First-principles data

r2SCAN+U run on Fe₃Li₅F₁₂ in P1, no. 1 finished: average volume per atom = 10.4 Å³ per atom